DFT results

orthorhombic Zn2PdLaSi in Imm2, orthorhombic
functional: TM
DOS within ~0.2 eV of E_F: 0.517 states/eV per atom

hexagonal AlRuNb6C4 in P-6m2, hexagonal
functional: DFT-PBEsol
volume: 13 Å3/atom

rhombohedral AlSc2K3Sb3H3 in R3, rhombohedral
functional: HISS+SOC
conduction-band effective mass: 0.94 m_e

NbCoSi in F-43m
functional: AM05
elastic tensor component C44: 113.9 GPa
isotropic Poisson ratio (VRH): 0.266
aggregate compressional wave velocity V_P: 7.237 km s⁻¹
transverse sound velocity v_t of the polycrystalline aggregate: 4.085 km s⁻¹
Debye temperature from elastic constants: 556.5 K